compound, case, functional, Rh 4d weight in the excess-electron MO of the fragmented anion [%], C 2p weight in the excess-electron MO of the fragmented anion [%], Rh 5s weight in the excess-electron MO of the fragmented anion [%], "excess-electron orbital RMS radius, dissociated anion [Å]"
gaseous RhCp(CO)(thf), name: carbonyl(cyclopentadienyl)(tetrahydrofuran)rhodium, ωB97M-V//ωB97X-D3(BJ), 46, 28, 17, 1.9